Simulation summary

At the PBEsol level, Sc3AlN4 (space group Imm2) shows an average distance between Sc and its 4 nearest neighbours of 2.120 angstrom.